Relaxed structures from a DFT study of the aqueous oxidation of the Si-Si bond of Si(SiH3)F2-SiH3 (a cluster model of silicon) by H2O2; 4 further explicit waters, multistep oxidation

They can include metastable forms and fragments. Learned potentials proposed many of the starting structures.

The reactants' complex (2 F, 16 H, 6 O and 3 Si atoms, singlet), relaxed in B3LYP-D4 in a continuum of water:
27
pbc="F F F"
F 0.15 -1.394 2.419
Si -0.99 -2.155 1.533
F -1.457 -3.322 2.592
Si -2.874 -0.773 1.24
Si -0.005 -3.293 -0.278
O -0.401 0.085 -1.358
O -0.039 -0.122 0.02
O -0.294 2.379 1.285
O 2.865 2.264 -1.388
O 0.146 2.76 -1.374
O 2.568 -0.11 -0.089
H -4.051 -1.386 1.911
H -2.622 0.564 1.832
H -3.168 -0.631 -0.206
H -0.709 -2.923 -1.531
H 1.431 -2.933 -0.388
H -0.124 -4.761 -0.076
H -0.284 1.067 -1.463
H 0.973 -0.165 -0.01
H -0.265 1.443 0.987
H -1.188 2.495 1.643
H 1.918 2.523 -1.476
H 3.194 2.194 -2.297
H -0.345 3.435 -1.868
H -0.088 2.88 -0.421
H 2.897 -0.839 -0.637
H 2.761 0.718 -0.601

The products' complex (2 F, 16 H, 6 O and 3 Si atoms, singlet), relaxed in B3LYP-D4 in a continuum of water:
27
pbc="F F F"
F -0.07 -1.453 2.918
Si 0.076 -1.334 1.219
F -1.23 -2.303 1.017
Si 2.281 -2.129 1.28
Si -0.178 1.451 2.389
O 0.169 -1.36 -0.685
O -0.288 0.295 1.194
O -1.967 1.275 -0.848
O -2.061 -1.159 -2.07
O 0.069 2.527 -2.212
O 1.718 0.405 -1.807
H 3.091 -1.638 0.134
H 2.252 -3.617 1.209
H 2.966 -1.747 2.542
H -1.268 1.296 3.379
H -0.313 2.757 1.707
H 1.138 1.365 3.063
H 0.784 -0.675 -1.116
H -1.419 0.927 -0.11
H -2.692 1.766 -0.431
H -2.266 -0.266 -1.702
H -2.778 -1.736 -1.765
H -0.695 -1.353 -1.206
H -0.164 2.637 -3.146
H -0.744 2.169 -1.782
H 1.169 1.216 -1.973
H 2.419 0.687 -1.199

An intermediate (2 F, 16 H, 6 O and 3 Si atoms, singlet), relaxed in B3LYP-D4 in a continuum of water:
27
pbc="F F F"
F -0.49 -2.407 -0.041
Si -1.242 -1.327 1.001
F -1.972 -2.671 1.824
Si -3.324 -0.527 0.24
Si -0.151 -0.739 3.014
O -0.678 0.195 -1.194
O -0.328 0.06 0.217
O 2.498 1.934 -1.745
O -0.104 2.847 -1.602
O 2.173 -2.365 -0.942
O 2.185 0.055 -0.031
H -4.4 -0.849 1.221
H -3.353 0.947 0.035
H -3.727 -1.168 -1.045
H 0.789 0.413 2.937
H -1.179 -0.402 4.04
H 0.615 -1.907 3.536
H -0.574 1.17 -1.325
H 1.16 0.09 0.147
H 3.133 2.613 -1.469
H 1.614 2.373 -1.729
H -0.494 3.255 -2.392
H -0.31 3.457 -0.875
H 2.238 -2.456 -1.906
H 1.229 -2.517 -0.732
H 2.315 -0.861 -0.458
H 2.379 0.787 -0.726

An intermediate (2 F, 16 H, 6 O and 3 Si atoms, singlet), relaxed in B3LYP-D4 in a continuum of water:
27
pbc="F F F"
F -0.749 1.728 -0.409
Si -1.56 0.519 -1.209
F -2.861 1.557 -1.573
Si -0.897 0.102 -3.423
Si -2.892 -0.901 0.115
O 2.751 0.94 1.72
O 2.892 -0.414 2.186
O 2.46 0.454 -1.006
O 0.281 -1.374 1.851
O 0.176 1.398 2.254
O 0.064 -0.652 -0.72
H 0.567 0.308 -3.592
H -1.199 -1.316 -3.757
H -1.611 0.969 -4.397
H -3.171 -0.234 1.416
H -4.193 -1.126 -0.57
H -2.273 -2.223 0.39
H 1.794 1.16 1.949
H 3.247 -0.302 3.087
H 2.646 0.711 -0.073
H 2.44 1.287 -1.501
H 1.232 -1.251 2.063
H 0.038 -2.258 2.163
H -0.179 1.677 1.39
H -0.075 0.454 2.311
H 0.959 -0.227 -0.888
H 0.114 -0.985 0.22
